Relaxed structures from a DFT study of N on P's site next to P on In's site in InP (F-43m)

They can include metastable forms and reference structures, such as a clean host or a free molecule. Learned potentials proposed many of the starting structures, and made any amorphous part.

A periodic cell (In127NP128, charge +2), relaxed in r2SCAN:
256
Lattice="-11.8135 11.8135 11.8135 11.8135 -11.8135 11.8135 11.8135 11.8135 -11.8135" pbc="T T T"
P 13.276 10.337 -10.338
In 11.802 8.862 -8.854
In 8.864 11.81 -8.849
P 7.385 7.378 -7.372
P 13.287 7.387 -7.381
P 10.325 10.319 -7.361
P 7.391 13.295 -7.37
In 5.903 5.908 -5.897
In 11.809 5.905 -5.9
In 8.862 8.827 -5.869
In 14.754 8.853 -5.896
In 5.915 11.816 -5.897
In 11.8 11.806 -5.896
P 7.389 4.42 -4.42
P 13.278 4.426 -4.417
P 10.326 7.326 -4.374
P 16.237 7.383 -4.425
P 7.384 10.33 -4.42
P 13.282 10.328 -4.421
P 10.331 13.292 -4.422
In 11.779 2.959 -2.956
In 5.907 8.851 -2.951
In 5.892 14.775 -2.96
In 2.956 17.723 -2.952
In 5.935 2.956 -2.923
In 17.722 2.963 -2.948
In 8.864 5.819 -2.87
In 14.756 5.903 -2.944
In 11.806 8.841 -2.939
In 8.857 11.812 -2.947
P 13.315 1.506 -1.502
P 19.204 1.483 -1.484
P 4.43 4.424 -1.474
P 16.23 4.426 -1.466
P 7.391 7.368 -1.468
P 13.268 7.351 -1.455
P 4.416 10.335 -1.494
P 10.337 10.335 -1.475
P 1.482 13.293 -1.469
P 7.372 13.294 -1.485
P 4.44 16.265 -1.468
P 1.487 19.202 -1.471
P 7.44 1.461 -1.426
P 10.304 4.272 -1.33
In 5.934 0.043 0.042
In 2.935 2.959 -0.007
In 14.769 2.959 0.034
In 5.922 5.884 -0.005
In 11.796 5.858 0.017
In 17.713 5.905 0.004
In 14.752 8.841 0.007
In 2.96 8.85 -0.004
In 8.862 8.859 0.004
In 0.008 11.814 0.012
In 5.898 11.812 -0.012
In 2.963 14.78 0.004
In 8.855 14.762 -0.003
In 0.006 17.727 0.004
In 8.884 2.734 0.262
P 13.328 -1.477 1.491
P 4.411 1.48 1.485
P 16.266 1.479 1.473
P 22.142 1.479 1.47
P 13.142 4.272 1.509
P 1.468 4.43 1.475
P 7.41 4.402 1.504
P 16.187 7.326 1.487
P -1.477 7.383 1.478
P 4.446 7.363 1.473
P 10.336 7.373 1.476
P 1.487 10.328 1.477
P 7.381 10.34 1.469
P 13.288 10.335 1.476
P -1.471 13.293 1.485
P 4.432 13.292 1.473
P 1.506 16.275 1.482
P -1.478 19.197 1.477
P 7.623 -1.185 1.656
N 9.87 1.345 1.943
P 8.988 0.299 2.825
In 11.74 -2.878 2.911
In 11.551 2.734 2.928
In 5.924 2.925 2.935
In 14.683 5.819 2.949
In 2.972 5.881 2.947
In 5.907 8.864 2.945
In 2.958 11.815 2.948
In 8.866 11.813 2.947
In 0.014 14.785 2.948
In 17.735 -2.951 2.959
In 5.978 -2.857 3
In 2.92 0.007 2.951
In 14.809 0.02 2.961
In -0.013 2.953 2.952
In 17.738 2.956 2.96
In -2.955 5.909 2.954
In 8.849 5.929 2.964
In 0.01 8.85 2.95
In 11.809 8.859 2.95
In 5.906 14.766 2.953
In -2.955 17.723 2.954
In 2.992 17.767 2.955
P 10.157 -1.185 4.19
P 7.545 1.333 4.268
P 7.397 -4.416 4.416
P 13.227 -4.35 4.41
P 4.412 -1.462 4.427
P 16.25 -1.475 4.435
P 1.459 1.475 4.437
P 13.239 1.461 4.372
P -1.483 4.431 4.433
P 4.459 4.389 4.433
P 10.308 4.402 4.403
P 16.233 4.42 4.423
P 1.492 7.365 4.424
P 7.377 7.392 4.436
P 13.281 7.368 4.422
P -1.476 10.332 4.42
P 4.433 10.338 4.425
P 10.344 10.34 4.432
P 1.483 13.297 4.422
P 7.389 13.293 4.424
P -1.474 16.248 4.426
P 4.435 16.256 4.428
In 8.813 -2.857 5.834
In 5.902 -5.898 5.911
In 11.803 -5.88 5.894
In 14.755 -2.939 5.904
In 5.939 -0.045 5.874
In 11.771 0.043 5.879
In 2.949 2.94 5.905
In 8.878 2.925 5.889
In -2.955 2.969 5.927
In 14.736 2.956 5.878
In 0.005 5.899 5.9
In 5.911 5.899 5.902
In 11.818 5.884 5.891
In 17.709 5.908 5.909
In 2.965 8.85 5.892
In -2.96 8.863 5.892
In 8.868 8.864 5.906
In 14.764 8.851 5.906
In 0.005 11.813 5.884
In 5.915 11.812 5.897
In -2.961 14.77 5.888
In 2.947 14.776 5.904
P 10.32 -4.345 7.31
P 13.239 -1.462 7.342
P 4.472 1.466 7.34
P 7.385 -7.371 7.378
P 13.281 -7.362 7.372
P 16.231 -4.422 7.378
P 7.386 -1.462 7.401
P 10.328 1.48 7.401
P 16.219 1.482 7.362
P 1.48 4.424 7.381
P 7.38 4.389 7.354
P 13.287 4.424 7.383
P -4.434 4.457 7.406
P -7.379 7.391 7.395
P -1.486 7.381 7.374
P 4.435 7.376 7.378
P 10.34 7.363 7.367
P -4.436 10.339 7.376
P 1.484 10.337 7.367
P 7.388 10.338 7.379
P -7.363 13.295 7.407
P -1.474 13.292 7.361
P 4.441 13.305 7.372
In 8.858 -5.86 8.821
In 2.972 -0.007 8.841
In 14.744 0.004 8.84
In 8.866 5.881 8.84
In 0.023 8.832 8.82
In 5.921 8.85 8.848
In -2.961 11.833 8.817
In 2.987 11.798 8.826
In 11.809 -8.847 8.85
In 14.765 -5.904 8.857
In 5.895 -2.961 8.872
In 11.803 -2.942 8.856
In 8.862 0.007 8.893
In 5.907 2.94 8.864
In -0.001 2.953 8.861
In 11.819 2.959 8.878
In -2.959 5.942 8.895
In 2.962 5.897 8.851
In -5.905 8.875 8.871
In 11.817 8.85 8.853
In -8.841 11.818 8.882
In 8.865 11.815 8.854
P 10.33 -7.352 10.307
P 7.381 -4.427 10.339
P 13.284 -4.425 10.326
P 4.42 -1.485 10.344
P 1.492 1.477 10.32
P -1.481 4.436 10.339
P 4.432 4.424 10.333
P 10.337 4.43 10.345
P 1.481 7.381 10.332
P 7.389 7.365 10.321
P -1.492 10.337 10.299
P 4.446 10.337 10.329
P 10.335 10.328 10.326
P 10.337 -1.476 10.351
P 7.376 1.475 10.354
P -4.411 7.463 10.399
P -7.343 10.351 10.387
In 0.211 11.613 11.602
In 8.865 -8.842 11.799
In 11.808 -5.9 11.807
In 8.853 -2.952 11.825
In 0.01 0 11.803
In 5.896 -0.007 11.826
In 2.952 2.953 11.814
In 8.861 2.953 11.825
In -5.895 5.934 11.823
In 0.006 5.901 11.807
In 5.912 5.899 11.808
In 2.993 8.832 11.79
In 8.862 8.85 11.803
In -8.857 8.871 11.823
In 5.929 11.813 11.808
In 11.801 11.814 11.805
In -2.912 8.935 11.886
P 7.386 -7.379 13.287
P 7.36 -1.495 13.301
P -1.469 1.477 13.282
P 4.421 1.479 13.295
P -4.432 4.433 13.287
P 1.473 4.436 13.294
P 7.38 4.431 13.296
P -1.481 7.384 13.294
P 4.439 7.381 13.299
P -7.311 7.468 13.306
P 7.393 10.332 13.288
In 5.868 -2.986 14.764
In 2.946 -0.001 14.769
In 8.849 -0.003 14.763
In 0.002 2.948 14.771
In 5.885 2.969 14.768
In -2.953 5.89 14.766
In 2.917 5.942 14.771
P 7.371 -4.435 16.241
P 4.42 -1.484 16.243
P 7.369 1.482 16.235
P -1.474 4.433 16.245
P 4.407 4.457 16.247
P 1.485 1.481 16.255
In 0.012 -0.001 17.729
In 5.896 0.003 17.711
In -2.954 2.952 17.72
In 2.959 2.961 17.735
P 1.494 -1.479 19.211
P -1.474 1.479 19.194
P 1.468 1.48 22.145

A periodic cell (In127NP128), relaxed in r2SCAN:
256
Lattice="-11.8135 11.8135 11.8135 11.8135 -11.8135 11.8135 11.8135 11.8135 -11.8135" pbc="T T T"
In 8.974 12.115 -8.975
In 11.773 8.954 -8.94
P 13.265 7.457 -7.452
P 10.313 10.447 -7.478
P 7.392 7.399 -7.393
P 7.36 13.312 -7.361
In 8.875 8.924 -5.971
In 5.91 5.919 -5.911
In 11.812 5.951 -5.944
In 5.903 11.823 -5.904
P 13.286 4.457 -4.456
P 10.324 7.42 -4.467
P 7.371 4.431 -4.427
P 4.42 7.368 -4.421
P 7.384 10.336 -4.439
P 4.419 13.287 -4.42
In 11.818 2.97 -2.967
In 8.857 5.926 -2.975
In 14.773 5.904 -2.959
In 5.908 8.854 -2.961
In 11.808 8.862 -2.961
In 8.864 11.814 -2.963
In 2.974 17.682 -2.975
In 17.783 2.937 -2.889
In 5.892 2.952 -2.943
In 2.938 5.89 -2.94
In 2.947 11.806 -2.948
In 5.906 14.757 -2.947
P 7.388 1.483 -1.478
P 13.289 1.485 -1.483
P 4.355 4.361 -1.453
P 10.333 4.444 -1.493
P 16.252 4.428 -1.477
P 1.467 7.376 -1.468
P 7.355 7.357 -1.474
P 13.289 7.383 -1.486
P 4.429 10.327 -1.477
P 10.327 10.33 -1.476
P 1.47 13.285 -1.471
P 7.386 13.282 -1.475
P 4.434 16.23 -1.466
P 1.497 19.146 -1.498
P 19.29 1.499 -1.366
In 11.819 0.004 0.004
In 17.739 0.003 0.003
In 2.858 2.873 0.039
In 14.775 2.948 0.001
In 8.866 2.963 -0.003
In -0.004 5.886 0.003
In 5.861 5.87 0
In 11.813 5.907 -0.007
In 8.842 8.847 -0.006
In 2.95 8.852 0.004
In -0.006 11.806 0.004
In 5.905 11.806 -0.001
In 2.951 14.757 0.007
In 0.003 17.702 -0.005
P 7.388 -1.478 1.483
P 13.289 -1.484 1.485
P 19.29 -1.367 1.499
P 4.432 1.464 1.464
P 10.336 1.479 1.479
P 16.255 1.481 1.482
P 1.365 4.335 1.499
P 7.376 4.428 1.475
P 13.287 4.426 1.468
P 4.392 7.346 1.488
P -1.483 7.371 1.482
P 10.33 7.38 1.471
P 1.482 10.337 1.485
P 7.368 10.32 1.48
P -1.481 13.29 1.479
P 4.432 13.284 1.482
P 1.476 16.237 1.483
P -1.466 19.194 1.464
N -1.794 1.793 1.793
In -0.303 2.838 2.838
In 17.783 -2.889 2.937
In 2.858 0.039 2.874
In 14.775 0 2.948
In 2.888 5.842 2.937
In 14.76 5.906 2.944
In -0.002 8.85 2.948
In 11.806 8.861 2.944
In 8.849 11.81 2.946
In 11.818 -2.967 2.971
In 5.892 -2.943 2.952
In 8.866 -0.003 2.963
In 5.901 2.951 2.951
In 11.814 2.956 2.956
In 17.713 2.978 2.978
In -2.98 5.912 2.978
In 8.853 5.91 2.955
In 5.886 8.838 2.955
In -2.957 11.811 2.956
In 2.965 11.807 2.971
In 0.002 14.76 2.963
In 5.902 14.768 2.959
In -2.953 17.725 2.951
In 2.942 17.733 2.952
P 1.365 1.499 4.335
P 7.371 -4.427 4.432
P 4.355 -1.454 4.361
P 10.333 -1.493 4.444
P 16.252 -1.477 4.428
P 7.376 1.475 4.428
P 13.287 1.468 4.426
P 4.413 4.42 4.42
P 10.33 4.432 4.432
P 16.219 4.441 4.442
P -4.443 7.406 4.442
P 1.476 7.374 4.428
P 7.381 7.387 4.442
P 13.278 7.378 4.417
P -1.47 10.338 4.426
P 10.329 10.336 4.424
P -4.433 13.295 4.432
P 1.492 13.293 4.444
P 7.384 13.288 4.436
P -1.476 16.249 4.428
P 4.425 16.255 4.432
P 13.286 -4.456 4.457
P -1.5 4.452 4.453
P 4.455 10.34 4.457
In 2.888 2.937 5.842
In 5.91 -5.911 5.919
In 8.857 -2.976 5.927
In 14.773 -2.96 5.904
In 2.938 -2.94 5.89
In -0.004 0.003 5.886
In 5.861 0 5.87
In 11.813 -0.007 5.908
In 14.76 2.943 5.907
In -2.98 2.978 5.912
In 8.853 2.955 5.91
In -5.906 5.904 5.905
In -0.011 5.909 5.909
In 5.893 5.902 5.902
In 11.81 5.909 5.909
In -2.945 8.866 5.907
In 2.958 8.853 5.904
In 8.86 8.87 5.92
In -5.91 11.815 5.909
In 0.006 11.812 5.908
In -2.956 14.772 5.91
In 2.974 14.769 5.926
In 11.812 -5.944 5.952
In 5.942 11.813 5.952
P 4.392 1.488 7.347
P 7.392 -7.393 7.399
P 10.324 -4.467 7.42
P 4.42 -4.421 7.368
P 1.467 -1.469 7.376
P 7.355 -1.474 7.357
P 13.289 -1.486 7.384
P -1.483 1.481 7.371
P 10.33 1.47 7.38
P -4.443 4.441 7.407
P 1.476 4.428 7.374
P 7.381 4.441 7.387
P 13.278 4.417 7.378
P -7.381 7.379 7.379
P -1.475 7.393 7.393
P 4.444 7.392 7.393
P 10.341 7.396 7.396
P -4.418 10.347 7.378
P 1.485 10.336 7.384
P -7.397 13.285 7.396
P -1.472 13.296 7.38
P 4.465 13.301 7.42
P 13.265 -7.453 7.457
P 7.451 10.36 7.457
In 8.842 -0.006 8.847
In 5.886 2.955 8.838
In -5.87 8.838 8.838
In 11.887 8.836 8.836
In -8.837 11.738 8.836
In 8.875 -5.972 8.924
In 5.908 -2.961 8.854
In 11.808 -2.961 8.863
In 2.95 0.004 8.852
In -0.002 2.948 8.85
In 11.806 2.943 8.861
In -2.945 5.906 8.866
In 2.958 5.904 8.853
In 8.86 5.92 8.871
In 0.006 8.865 8.866
In 5.922 8.874 8.874
In -2.945 11.82 8.861
In 2.96 11.817 8.863
In 11.773 -8.94 8.954
In 8.939 11.853 8.954
P 7.384 -4.44 10.336
P 4.429 -1.477 10.327
P 10.327 -1.477 10.33
P 1.482 1.485 10.337
P 7.368 1.479 10.32
P -1.47 4.426 10.339
P 10.329 4.424 10.336
P 4.455 4.457 10.34
P -4.418 7.378 10.347
P 1.485 7.383 10.336
P -7.334 10.315 10.315
P -1.473 10.342 10.342
P 4.436 10.345 10.345
P 10.313 -7.479 10.447
P 7.451 7.457 10.36
P 10.61 10.423 10.423
P -10.425 13.015 10.423
In -8.837 8.836 11.738
In 5.903 -5.905 11.824
In 8.864 -2.964 11.814
In 2.947 -2.948 11.807
In -0.006 0.004 11.807
In 5.905 -0.001 11.807
In 8.849 2.946 11.81
In -2.957 2.956 11.811
In 2.965 2.97 11.807
In -5.91 5.909 11.815
In 0.006 5.907 11.812
In 5.942 5.951 11.813
In -2.945 8.861 11.82
In 2.96 8.862 11.817
P -11.768 11.766 11.766
In -5.89 11.808 11.809
In 8.939 8.954 11.853
In 8.974 -8.976 12.116
P -10.425 10.423 13.016
P 7.36 -7.361 13.312
P 4.419 -4.42 13.287
P 1.47 -1.471 13.285
P 7.386 -1.475 13.282
P -1.481 1.479 13.29
P 4.432 1.482 13.284
P -4.433 4.432 13.296
P 1.492 4.444 13.293
P 7.384 4.436 13.288
P -7.397 7.396 13.285
P -1.472 7.38 13.296
P 4.465 7.42 13.301
In 5.906 -2.948 14.757
In 2.951 0.006 14.757
In 0.002 2.963 14.76
In 5.902 2.959 14.768
In -2.956 5.91 14.773
In 2.974 5.926 14.769
P 4.434 -1.467 16.231
P 1.476 1.483 16.238
P -1.476 4.428 16.25
P 4.425 4.431 16.255
In 2.974 -2.976 17.682
In 0.003 -0.005 17.702
In -2.953 2.951 17.725
In 2.941 2.952 17.733
P 1.497 -1.498 19.147
P -1.466 1.464 19.194
